| Compound | Symmetry | Case | Method | Remark | E_form [eV per atom] |
|---|---|---|---|---|---|
| Co8Si3Ge | Pm | moments aligned ferromagnetically | r2SCAN meta-GGA | doubtful: it includes the strain energy of another functional's geometry | -0.26 |